[HISS] Mo4C3Si (Pmm2), gallium dopant on a silicon site, 1 in every 4 substituted: DOS within ~0.4 eV of EF = 0.247 states/eV per atom
[optB88-vdW] SrCuBi (P-6m2): DOS within ~0.4 eV of EF = 0.245 states/eV per atom